Simulation summary

Compound; Case; Method; Remark; R(Cl-Ge) in the transition-state geometry, new bond [Å]; R(Si-Ge) in the transition-state geometry, new bond [Å]; TS bond length of the Si–Cl bond that is cleaved [Å]; Lower bound on the imaginary frequency of the transition state [cm-1]
otherwise clean Ge(001)-2x1 strained in plane by −1.5%; "reaction SiH2Cl* → SiH2* + Cl* (decomposition of an adsorbed fragment; the group's Cl moves to a surface Ge atom that is three or more bonds from its site, and its Si atom bonds to a surface Ge atom that is two bonds from its site) at the two atoms of one dimer (Ge-SiH2Cl and Ge-Cl), 2.48 nm² cell"; r²SCAN+rVV10; the reference surface relaxed to a lower form; 2.32; 3.60; 2.92; 161